Simulation summary

Ge-Si bond oxidation in an aqueous medium with H2SO5 as the oxidizing agent (SiGe represented by a Ge(SiH3)(OH)2-SiH3 cluster) (3 further explicit waters, etchant at 1 mol/L, its parts already together, multistep oxidation) was studied in ωB97M-V/SMD//B3LYP-D4 (remark: this method missed its lab check; the change with temperature is unreliable; a lower path may exist; ωB97M-V's barriers for Ge and SiGe are far above those from measured etch rates), where its ΔG‡ at 80 °C (maximum rise in G from the reactants or any prior minimum) equals 104.7 kJ/mol, its log10 of the Eyring rate constant per bond (s⁻¹) at 80 °C and 1 M preassociated etchant equals -2.6, its ΔG‡ at 130 °C (maximum rise in G from the reactants or any prior minimum) equals 114.1 kJ/mol and its log10 of the Eyring rate constant per bond (s⁻¹) at 130 °C and 1 M preassociated etchant equals -1.9.